Calculated properties

According to r2SCANh, tetragonal lanthanum oxyfluoride has a calculated E_gap of 6.02 eV. According to B3LYP, orthorhombic SnGeSi₂O₈ (Immm) has a calculated E_gap of 4.54 eV. At the HSE06+D3 level, trigonal AlAsSnSe (P3m1) shows a calculated E_gap of 1.25 eV. At the HISS level, monoclinic AlGa₃NSbAs₂ (Pm) shows a calculated E_gap of 0.00 eV.